DFT results

C22H36CoN6O12 (P-1) by r²SCAN+rVV10 -> Co magnetic moment 2.59 Bohr magnetons
CrFe2Pt (I4/mmm) by DFT-r2SCAN -> Cr magnetic moment -3.12 Bohr magnetons, Fe magnetic moment 2.97 Bohr magnetons, Pt magnetic moment 0.16 Bohr magnetons